Calculated properties

PBE0-D3(BJ)//ωB97X-D3(BJ) run on reaction TiHCl(g) + e⁻ → TiCl⁺(g) + H⁻(g) + e⁻ (remark: not checked against measurements) finished: 0 K thermochemical limit for the reaction = 9.12 eV
PBE0-D3(BJ)//ωB97X-D3(BJ) run on dissociative electron capture by gaseous TiFCl3 to give TiCl3⁻ and atomic fluorine (remark: not checked against measurements) finished: 0 K thermochemical limit for the reaction = 3.29 eV
r2SCAN-D4//ωB97X-D3(BJ) run on gas-phase dissociative ionization e⁻ + IrCp(CO)(NMe3) → IrCp(NMe3)⁺ (rearranged) + CO + 2 e⁻ (remark: not checked against measurements) finished: 0 K thermochemical limit for the reaction = 8.42 eV
PBE0-D3(BJ)//ωB97X-D3(BJ) run on gas-phase dissociative electron attachment e⁻ + Co(iPr-amd) → Co + iPr-amd⁻, iPr-amd: N,N'-diisopropylacetamidinato (remark: not checked against measurements) finished: 0 K thermochemical limit for the reaction = 1.21 eV
B2GP-PLYP-D3(BJ)//ωB97X-D3(BJ) run on gas-phase dissociative ionization e⁻ + SiH2(OSiMe3) → SiH2 + OSiMe3⁺ (rearranged) + 2 e⁻ (remark: not checked against measurements) finished: 0 K thermochemical limit for the reaction = 10.54 eV
B2GP-PLYP-D3(BJ)//ωB97X-D3(BJ) run on process SiH2FI(g) + e⁻ → SiH2I(g) + F⁺(g) + 2e⁻ (remark: not checked against measurements) finished: 0 K thermochemical limit for the reaction = 23.72 eV
B2GP-PLYP-D3(BJ)//ωB97X-D3(BJ) run on gas-phase dissociative electron attachment e⁻ + ZrCl2(OMe) → ZrCl2 + OCH3⁻ (remark: not checked against measurements) finished: 0 K thermochemical limit for the reaction = 3.86 eV
B2GP-PLYP-D3(BJ)//ωB97X-D3(BJ) run on gas-phase EI fragmentation pathway RuCl2(NH2) + e⁻ → [RuCl2]⁺ + NH2 + 2e⁻ (remark: not checked against measurements) finished: 0 K thermochemical limit for the reaction = 11.96 eV
B2GP-PLYP-D3(BJ)//ωB97X-D3(BJ) run on gas-phase ion-pair formation e⁻ + α-terpinene → C9H13⁺ (SMILES C[CH]C1=CC=C(C)CC1) + CH3⁻ + e⁻, parent molecule: 1-isopropyl-4-methyl-1,3-cyclohexadiene (remark: not checked against measurements) finished: 0 K thermochemical limit for the reaction = 8.98 eV
B2GP-PLYP-D3(BJ)//ωB97X-D3(BJ) run on gas-phase dissociative electron attachment e⁻ + Ti(NEtMe)2 → Ti(NEtMe) + NEtMe⁻ (remark: not checked against measurements; a ground state's spin is unsure) finished: 0 K thermochemical limit for the reaction = 3.08 eV
r2SCAN-D4//ωB97X-D3(BJ) run on gas-phase dissociative ionization e⁻ + C6H5F → C6H4F⁺ (SMILES Fc1[c]cccc1) + H + 2 e⁻, parent molecule: fluorobenzene finished: 0 K thermochemical limit for the reaction = 13.67 eV
CCSD(T)//ωB97X-D3(BJ) run on dissociative attachment of an electron to an isolated Fe(OH) molecule yielding OH⁻ and atomic Fe (remark: not checked against measurements; a ground state's spin is unsure) finished: 0 K thermochemical limit for the reaction = 1.69 eV
B2GP-PLYP-D3(BJ)//ωB97X-D3(BJ) run on the gas-phase dissociative ionization e⁻ + B(CH2Ph)Cl2 → BCl2⁺ + CH2Ph + 2 e⁻ (remark: not checked against measurements; spin-contaminated) finished: 0 K thermochemical limit for the reaction = 11.35 eV
ωB97M-V//ωB97X-D3(BJ) run on gas-phase dissociative electron attachment e⁻ + Hf(MeCp)(NMe2)2 → Hf(MeCp)(NMe2)⁻ + NMe2 (remark: not checked against measurements) finished: 0 K thermochemical limit for the reaction = 3.62 eV
r2SCAN-D4//ωB97X-D3(BJ) run on the gas-phase dissociative ionization e⁻ + RuHCl → RuH + Cl⁺ + 2 e⁻ (remark: not checked against measurements; a ground state's spin is unsure) finished: 0 K thermochemical limit for the reaction = 16.66 eV
ωB97M-V//ωB97X-D3(BJ) run on ZrOF⁺ formation from gas-phase ZrOF2 (e⁻ + ZrOF2 → ZrOF⁺ + F + 2e⁻) (remark: not checked against measurements) finished: 0 K thermochemical limit for the reaction = 13.67 eV